Computed values

At the r2SCAN+rVV10 level, flat-held layered hexagonal Al<sub>0.67</sub>Sc<sub>0.33</sub>N containing As substituents on 4.17% of anion sites (σ = 0, single SQS configuration, Al<sub>32</sub>Sc<sub>16</sub>N<sub>46</sub>As<sub>2</sub>) shows an effective coordination number around As of 4.9 and a mean As bond length of 2.440 Å.